Calculated properties

Q: What does hybrid DFT (HSE06) give for a S–S defect pair (S<sub>O</sub>–S<sub>O</sub>) in m-HfO<sub>2</sub> (charge +1, spin 1/2, on the O site with 3 Hf at a mean 2.08 Å and the O site with 3 Hf at a mean 2.08 Å, about C1 symmetry, nucleus: Hf with 6 O at 2.04 to 2.26 Å and 1 S at 2.60 Å, 2.6 Å from the atom with the most spin) (remark: this charge is never the stable one; the isotropic part lacks core polarization)?
A: The ¹⁷⁷Hf principal hyperfine coupling constant (smallest in magnitude) is -6.40 MHz, the ¹⁷⁷Hf HFC principal value A<sub>ii</sub> (second largest in magnitude) is -6.45 MHz and the largest-magnitude principal value of the ¹⁷⁷Hf hyperfine tensor is -7.35 MHz.